Calculated properties

Q: What does r2SCAN meta-GGA give for Mn4GaGe (Cmcm)?
A: The average nearest-neighbor distance around Ga (CN = 9) is 2.639 angstrom.